Simulation summary

Crystal  Functional  Remark  Result
SiGe(110)/Ag2O(110) junction  r2SCAN+rVV10  -  work of separation 2.80 J/m²; shortest distance across 1.60 Å; interface dipole 0.32 eV
Fm-3m Ir(110) on C2/m Sc2Si2O7(110)  r2SCAN+rVV10 with HSE06 band edges  this method failed a lab check: a barrier's change between two metals on one substrate  electron barrier 2.35 eV; hole barrier 4.03 eV
Zr5Te4 on Si(001)  r2SCAN with HSE06 band edges  this method failed its lab check  electron barrier 0.23 eV; hole barrier 0.88 eV
P4/nmm BiOF(001) on F-43m CdSe(100)  r2SCAN+rVV10 with HSE06 band edges  -  valence offset (film less substrate) -2.26 eV
VAu2 on InGaP2(110)  r²SCAN  -  interface energy 0.56 J/m²
NbRuSb(110)/MgSc2S4(110) heterostructure  r2SCAN+rVV10 with HSE06 band edges  -  valence offset (film less substrate) 2.20 eV; conduction offset (film less substrate) 0.58 eV
ZnSnAs2(100)/InP(100) heterostructure, coincidence cell 2  HSE  not checked against measurements  valence offset (film less substrate) 0.52 eV; conduction offset (film less substrate) -0.21 eV
interface between largely disordered NbY and a-Al2O3, interfacial oxygen 4.5 nm⁻²  r2SCAN with HSE06 band edges  a learned potential made the glass; doubtful  hole barrier 5.253 eV
interface between crystalline Ti3Al and a-Al2O3, interfacial oxygen 4.5 nm⁻²  r2SCAN with HSE06 band edges  a learned potential made the glass; doubtful  hole barrier 4.809 eV
interface between crystalline Zr and a-HfO2, interfacial oxygen 2 nm⁻²  r²SCAN  a learned potential made the glass  work function of the parted electrode 3.765 eV; unrelaxed work of separation 3.963 J/m²
BiCuS2(001)/YCuS2(100) junction  r2SCAN+rVV10  -  work of separation 0.79 J/m²; shortest distance across 2.30 Å; interface dipole 0.05 eV
Pt5Ga3 on AlGaSb2(110)  r²SCAN  -  interface energy -0.26 J/m²
interface between Pt3Be and a-HfO2  r²SCAN  a learned potential made the glass; this method failed a lab check: effective work function on HfO₂  effective work function 4.810 eV
ScZn on c-BN(110)  r²SCAN  -  interface energy 2.06 J/m²
interface between largely disordered Ti3Cd and a-HfO2, interfacial oxygen 7 nm⁻²  r²SCAN  a learned potential made the glass  work function of the parted electrode 3.709 eV
In2AsP covered by a-Hf0.7Ga0.3O1.85  r²SCAN  a learned potential made the glass; this method failed its lab check  insulator density 7.637 g/cm³; insulator's optical permittivity 3.803